crystal, symmetry, case, method, remark, density of states within about 0.2 eV of the Fermi level [states/eV per atom]
monoclinic ZrTaC2, "C2/m, No. 12", "(010) slab, 8.0 Å thick film", GGA-PBEsol, -, 0.359
tetragonal CaNi4Sb2, "I4/mcm, No. 140", "(100) slab, 7.6 Å thick film", r²SCAN, -, 0.773
YGeS, I4/mmm, -, r²SCAN, -, 0.319
monoclinic Zr2Te, "C2/m, No. 12", "(100) slab, 22.8 Å thick film", r²SCAN, -, 0.829
tetragonal Ti2Ni2Al, "P4/mbm, No. 127", "(101) slab, 9.6 Å thick film", vdW-DF-cx, -, 0.802
ZrTi4Ir, C2/m, "(100) surface, 4.0 Å film", GGA-PBEsol, -, 1.504
tetragonal TiAgAl2, "P4mm, No. 99", "(110) slab, 6.3 Å thick film", LDA, -, 0.764
Ag3CuIn3, P63/mmc, "(0001) surface, 11.2 Å film", rev-vdW-DF2, -, 0.390
tetragonal Zr4PdAg, "P4/mmm, No. 123", -, mBEEF, -, 0.533
orthorhombic V2Rh3, "Immm, No. 71", "(010) slab, 7.1 Å thick film", HSE, -, 0.565
tetragonal La2Ta2O5Se2, "I4/mmm, No. 139", "(101) slab, 4.0 Å thick film", HSE, -, 0.526
Y2ZnIn, Fm-3m, "(110) surface, 12.8 Å film", r²SCAN, doubtful, 0.944